Calculated properties

At the PBEsol (partly with r2SCAN force constants) + T-matrix level, substitutional Pt on the Mg site (Pt_Mg) in MgO (charge +2) (remark: not checked against measurements; the defect's scattering is probably a little low; a charged defect's resonance can depend on the cell's size) shows a f_res,min from the phonon scattering phase shifts, sharp or broad resonance of 4.3 THz.
At the RPBE ΔSCF on r2SCAN+rVV10 geometries level, an N atom (in H6NSi3; bonded to 3 Si, and to Pd of the surface) of reacted trisilylamine (split into H6NSi3 (on Pd) and 3 × H (on Pd)) on bare Pd(111) (coverage 0.95 per nm²) (remark: its lab check passed, but had no case like this; other products may be lower) shows a N 1s binding energy (referenced to the Fermi level, calibrated to one measured line) of 397.06 eV.
According to r2SCAN meta-GGA, a Br interstitial defect (Brᵢ) in Cu (Fm3̄m) (under 1 bar each of HBr and H2, if no compound forms) (remark: not checked against measurements; the small cell strains the interstitial, raising its energy) has a log10 of the bromine solubility (atoms per host atom) at 100 °C of -86.0, a log10 of the bromine solubility (atoms per host atom) at 400 °C of -49.3 and a log10 of the bromine solubility (atoms per host atom) at 800 °C of -32.2.
According to r2SCAN-D4//ωB97X-D3(BJ), the gas-phase dissociative ionization e⁻ + LaH(NEtMe)2 → La(NEtMe)2 + H⁺ + 2 e⁻ (remark: not checked against measurements) has a thermochemical threshold Eth(0 K) of 16.46 eV.
At the HISS level, nitrogen substituting for oxygen near the interface of amorphous Al₂O₃ on amorphous InGa₃Zn₂O₈ (2.5 Å into the amorphous InGa3Zn2O8 from interface 1, at a site bonded to 2 Ga + 2 Zn) (remark: one site in one model; includes a wider rearrangement of the stack; not converged with the cell's size; an unsure charge correction; the same calculation in HSE06 missed its lab check) shows an effective U for charge state +4 of 0.15 eV, an effective U for charge state +3 of -0.72 eV, an effective U for charge state +2 of 0.50 eV and an effective U for charge state +1 of -0.58 eV.
At the HSE06 ΔSCF on r2SCAN+rVV10 geometries level, a C atom (bonded to 3 H and Ga; one of 3 alike) of intact adsorbed GaMe3 on NH₂-, OH- and NH-terminated amorphous Si₂N₂O (1.7, 3.4 and 3.4 per nm², respectively) (coverage 0.85 per nm²) (remark: not checked against measurements; one small patch, and a learned potential made the glass; the surface is metastable, as it has a lower form) shows a C 1s XPS chemical shift vs. gas-phase Ga(CH3)3 (C bonded to 3 H and Ga) of -1.41 eV.
At the binary-encounter-Bethe (BEB) theory on G0W0 levels//ωB97X-D3(BJ) level, gaseous ZnCl2 (name: zinc dichloride) (remark: not checked against measurements) shows a k_ion (Maxwellian electrons, kBT = 2 eV) of 1.5e-16 m³/s, a k_ion (Maxwellian electrons, kBT = 3 eV) of 1.5e-15 m³/s, a k_ion (Maxwellian electrons, kBT = 5 eV) of 1.1e-14 m³/s and a k_ion (Maxwellian electrons, kBT = 10 eV) of 6.3e-14 m³/s.
At the harmonic transition-state theory on RPBE//rev-vdW-DF2 level, the SiH₄* → SiH₃* + H* elementary reaction on Si-terminated IrSi ((011) facet, axes b < a < c) with an Si precoverage of 7.6 per nm² (1.57 nm² cell) (remark: the reactant is unbound in this method, so this means little) shows a log10 of the rate constant of the forward reaction in s⁻¹ at 200 °C of 8.3, a log10 of the rate constant of the forward reaction in s⁻¹ at 300 °C of 8.8 and a log10 of the rate constant of the forward reaction in s⁻¹ at 400 °C of 9.1.
According to harmonic transition-state theory on RPBE//rev-vdW-DF2, the reaction Mo(N(CH3)2)4(NH2)* + H* → Mo(N(CH3)2)3(NH2)* + HN(CH3)2* on Mo/N-terminated β-Mo2N(001) has a log10 k_fwd (s⁻¹ per site, unit coverages) at 200 °C of 2.0, a log10 k_fwd (s⁻¹ per site, unit coverages) at 300 °C of 3.9, a log10 k_fwd (s⁻¹ per site, unit coverages) at 400 °C of 5.3 and a log10 kb (s⁻¹ per site, unit coverages) at 300 °C of -8.0.
At the rev-vdW-DF2 level, the reaction 9 Mo2N(s) + (CH3)3CNH2(g) → 4 Mo2C(s) + 10 MoN(s) + 11/2 H2(g) (remark: not checked against measurements) shows a ΔE_elec of reaction of -1.06 eV, a free energy of reaction, ΔGr, at 200 °C and a partial pressure of 1 bar for each gas of -4.14 eV, a free energy of reaction, ΔGr, at 300 °C and a partial pressure of 1 bar for each gas of -4.53 eV and a free energy of reaction, ΔGr, at 400 °C and a partial pressure of 1 bar for each gas of -4.91 eV.
At the B3LYP-D4/C-PCM with 12 explicit outer waters level, the monocation [Ce(C₅H₇O₂)₂(H₂O)₄]⁺ in water solution (square antiprismatic, doublet, ligand bound by 4 carbonyl O; ligand, in any protonation state: acetylacetonate) shows an average Ce–O_carbonyl distance of 2.482 angstrom, an average Ce–OH₂ bond length of 2.592 angstrom, a number of solute–H···OH₂ hydrogen bonds to the outer waters of 8 and a no. of H-bonds accepted from outer H₂O of 6.
At the r2SCAN+rVV10 level, a surface O atom (bonded to Zn, and to Si of the adsorbate; accepting an H bond from O; 0.6 Å above the adsorbate-free surface's top heavy atom) beside reacted SiH2I2 (split into SiH2 (on O) and 2 × I (on Zn)) on hydroxylated wurtzite ZnO(0001) (5.6 bridging OH/nm²) (coverage 0.92 per nm²) (remark: the slab has an unscreened polarization field; other products may be lower) shows a bond length d(O-Zn) of 1.97 angstrom, an O(surface)-Si(adsorbate) bond distance of 1.59 angstrom and an acceptor···H separation in the H bond accepted from O–H of 1.66 angstrom.
At the PBE0-D3(BJ)/SMD//B3LYP-D4 level, the aqueous cleavage of the Si-C bond of Si(OH)3-CF3 (a cluster model of a low-k film, as made or after a plasma) by acid hydrolysis with H3O⁺ (3 further explicit waters, etchant at 1 mol/L, an alternative to the lowest path found, associative path) (remark: this method missed its lab check; probably too high, as the hydronium must stay beside the bond) shows an activation free energy at 25 °C (largest rise from the reactants or any earlier minimum) of 161.3 kJ/mol.
At the PBEsol on HSE06 geometries level, an O vacancy with added N (charge +1; 0.6 Å into the orthorhombic Hf0.5Zr0.5O2 from the interface; nearest its centre are N at 0.0 Å, O at 1.5 Å and Zr at 2.0 Å) in a stack of o-Hf₀.₅Zr₀.₅O₂(100)/a-SiO₂ heterostructure (remark: atoms' shifts narrowly missed their lab check; one small model of the interface; the alloy is an ordered stand-in; includes a wider rearrangement of the stack) shows a defect-induced initial-state O 1s binding-energy shift averaged over 2 atoms 2.8 Å from the defect center of 0.12 eV, a defect-induced O 1s XPS binding energy shift in the initial-state approximation for the one atom of the lower-valued of 2 types located 2.9 Å from the center of the defect of 0.09 eV, a defect-induced ΔEB(O 1s) (initial state, one atom 2.9 Å from the defect center, higher of 2 distinct values there) of 0.22 eV, a defect-induced initial-state ΔEB(Si 2p) for one atom at a distance of 3.0 Å from the defect center of 0.21 eV, a defect-induced O 1s XPS binding energy shift in the initial-state approximation for the one atom of the lower-valued of 2 types located 3.0 Å from the center of the defect of 0.15 eV and a defect-induced O 1s core-level binding energy shift (initial-state approximation, mean of 2 atoms at 3.0 Å from the defect centre, higher-valued of 2 groups there) of 0.29 eV.
At the DFT (PBEsol) level, a C monomer on Ru(101̄0) (remark: the same calculation in r2SCAN+rVV10 missed its lab check on barriers) shows a lowest hopping diffusion barrier of 0.803 eV.
At the DD-PBE0 on HSE06 geometries level, the Ti–P complex (Ti_Si–P_Si) in beta-Si₃N₄ (charge -2, spin 1/2, about C1 symmetry, nucleus: Si with 4 N at 1.69 to 1.76 Å, 3.02 Å from the atom with the most spin) shows a spin-up minus spin-down electron count in the atom's Voronoi cell of 0.018 electrons.
According to HSE06-D3(BJ)//r2SCAN+rVV10 with a ωB97M-V cluster correction, the reaction O-BBr2* + H2O → O-BBr(OH)* + HBr (co-reactant's ligand exchange; following O-H* + BBr3 → O-BBr2* + HBr; the grafted B is bonded to one O of the surface) on α-cristobalite SiO₂(101) surface with 4.9 single silanol groups/nm² (1.63 nm² cell) (remark: not checked against measurements) has a binding energy of the reactant to the surface (negative if bound) of -1.13 eV, a reaction energy from separated reactants to separated products of -0.59 eV, an energy of reaction with all products still adsorbed, relative to the isolated reactants of -0.93 eV and a desorption energy of the gaseous byproduct of 0.35 eV.
According to harmonic transition-state theory on optB88-vdW//rev-vdW-DF2, HCOOH* → HCOO* + H* on Rh(211) at a MeCp precoverage of 1.7 nm⁻² (1.78 nm² cell) (remark: the same calculation in rev-vdW-DF2 missed its lab check on clean surfaces' barriers; the layer has a lower arrangement that the search missed) has a log10 of the rate constant of the forward reaction in s⁻¹ at 200 °C of 11.9, a log10 of the rate constant of the forward reaction in s⁻¹ at 300 °C of 12.1, a log10 of the rate constant of the forward reaction in s⁻¹ at 400 °C of 12.3 and a log10 kb (s⁻¹ per site, unit coverages) at 300 °C of 3.0.
According to HISS, substitutional Fe on the Ti site (Fe_Ti) in anatase TiO₂ (I4₁/amd) (net spin 5 μB at charge -1 and 4 μB at charge -2) (remark: this method missed its lab check) has a (-/2-) thermodynamic transition level above the valence band edge of 4.02 eV and a (-/2-) thermodynamic transition level below the conduction band edge of 0.45 eV.
According to r2SCAN meta-GGA, a Ga atom (bonded to 5 O; 3.56 Å from the defect) at an O vacancy (charge +2; the missing O was bonded to 3 Ga; nearest metals Ga at 1.6 Å, Ga at 2.4 Å, Ga at 3.1 Å, In at 3.3 Å and Ga at 3.6 Å) in amorphous oxide of In and Ga in the atomic ratio 1:5 (remark: such values missed their lab check; a learned potential made the glass; includes a lasting rearrangement of the glass) has a quadrupole interaction constant C_Q of the ⁷¹Ga nucleus of -13.1 MHz and an asymmetry parameter of the nuclear quadrupole interaction of 0.86.
At the HSE06 on r2SCAN+rVV10 geometries level, polar orthorhombic (Pca21) ZrO₂ with Sc on 9.38% of the cation sites and V on 9.38% of the cation sites (stress-free, one quasi-random Zr26Sc3V3O64 cell, lowest unconstrained path found for polarization reversal in 32 formula units) shows a calculated electronic band gap (at the transition state) of 3.6 eV.
At the HSE06 hybrid DFT level, an Al interstitial defect (Alᵢ) in ordered ZnSe₀.₂₅S₀.₇₅ (P4̄3m) (an ordered alloy) shows a nearest-neighbour Al–S distance, charge state +3 of 2.25 angstrom and a nearest-neighbour Al–S distance, charge state -1 of 2.22 angstrom.
According to ωB97M-V/SMD//B3LYP-D4 with no outer waters, the monoanion [Zr(C₂H₄NO₂)₂(OH)₃]⁻ in water solution (pentagonal bipyramidal, singlet, ligand bound by 2 amine N and 2 carboxyl O; ligand, in any protonation state: glycinate) has a min. WBI, Zr–O(ligand carboxyl) of 0.38, a max WBI(Zr–O_carboxyl) of 0.41, a WBI(Zr–N_amine) of 0.33, a lowest Zr–hydroxide bond order (Wiberg) of 0.73 and a largest Zr–O(hydroxo) Wiberg bond index of 0.75.
According to spin-polarized r2SCAN+rVV10 on geometries relaxed without spin, a shorted metal-ferroelectric-metal structure of Pca2_1 Hf₀.₅Zr₀.₅O₂(001) with Ti-terminated TiB₂(0001) as top and bottom electrodes (8 cation planes thick, ordered alloy, AlB2-type TiB2 strained to fit the film, abrupt single-domain model, polarization counted from cubic fluorite, polarized from bottom to top, with one O moved from the film's outermost layer into the electrode at the bottom interface, one per 79 Å², neutral cell) (remark: the same calculation in r2SCAN+rVV10 missed its lab check; includes a change in the film far from the defect) has a reaction energy for oxygen transfer from the film into the electrode of 7.53 eV.
At the rev-vdW-DF2//r2SCAN+rVV10 level, the etch step (*Ge)2GeCl2 + HF(g) → (*Ge)GeCl2F + *GeH (HF breaking the Ge-Ge back bond; once the site has reacted with 1 Cl2) on Ge(100)-(2×1), with one Cl on each dimer atom (1.28 nm² cell) (remark: r2SCAN+rVV10 missed its lab check on barriers; includes the strain of a crowded layer) shows an intrinsic activation barrier (referenced to the adsorbed reactants) of 0.71 eV, a saddle-point energy relative to the separated-reactant asymptote of 0.41 eV, a reverse activation energy of 0.93 eV and an Ea,overall (largest value of later-state energy minus earlier-state energy) of 0.71 eV.
At the PBE0-D3(BJ) on r2SCAN+rVV10 geometries level, the reaction Al-O + HCl → Al-Cl + H-O of one molecule with one Al-O bond in a-Al₃O₃N (at one 1.72 Å bond picked as typical, with the attacked Al bonded to 3 O and 1 N, and the leaving O to 3 Al at angles of 109° and 144° to the bond) (remark: a learned potential made the glass) shows a calculated electronic gap of the cell at k = 0 before the gas molecule enters of 5.47 eV.
According to DFT-LDA, an antiparallel two-layer stack whose upper MgCl₂ layer glides over the lower HfS₂ layer from AbC AcB to AbC BaC stacking order (sites lettered from the bottom, anions in capitals, strained to a common lattice) (remark: not checked against measurements; the LDA lacks long-range dispersion) has an interlayer binding energy density in AbC AcB stacking of 8.35 meV/Å^2.
At the HSE06-D3(BJ)//r2SCAN+rVV10 level, the etch step (*Si)2(*SiCl)SiCl + Cl(g) → (*Si)(*SiCl)SiCl2 + *Si• (Cl• breaking the Si-Si back bond; biaxially strained by -2%) on Si(100) 2×1 with both atoms of every dimer bearing one Cl (1.14 nm² cell) (remark: this method missed its lab check on barriers; a barrierless path may exist; a lower path may exist; semilocal DFT tends to lower or remove radicals' barriers; the saddle may be that of another motion) shows a reaction barrier with respect to the path's starting point of 0.21 eV.
According to rev-vdW-DF2//r2SCAN+rVV10, the reaction Br(g) → Br(surface) on Br adsorbed on clean Al(100), coverage 9.4 nm⁻² (1.27 nm² cell) (remark: r2SCAN+rVV10 missed its lab check; a rebuilt layer, which a real surface needn't reach) has a ΔEr averaged over coverage from 0 to this value of -3.07 eV.
At the HSE06-D3(BJ)//r2SCAN+rVV10 level, the reaction OH* + H* → O* + H2(g) (elimination from an adsorbed fragment; the group's H leaves with the other site's H) at two bonded surface atoms (In-OH and N-H) on otherwise clean InN(10-10) (1.61 nm² cell) (remark: not checked against measurements; its electronic state is in doubt; the path's product lies well above the lowest; the surface rearranged as it relaxed) shows a reaction energy to the adsorbed products, before desorption of 5.01 eV and a desorption energy E_des (gaseous product) of 0.14 eV.
At the non-spin-polarized r2SCAN+rVV10//rev-vdW-DF2 level, the reaction SiF₂I₂* → SiF₂I* + I* on CoSi₂(110) (remark: the same calculation in rev-vdW-DF2 missed its lab check; these minima needn't be the lowest) shows a forward Eb with the local minimum just ahead of the TS on the path as initial state of 0.147 eV and an Ea,rev from the local minimum directly following the TS of 1.223 eV.
According to r2SCAN meta-GGA, Ti₂N (P4₂/mnm) (anti-rutile-type structure, in shear on (010) along [001], other stresses relaxed) has a change in volume when sheared to 18.4% strain of 0.7 %, a change in volume when sheared to 19.2% strain of 0.5 % and a change in volume when sheared to 21% strain of 0.2 %.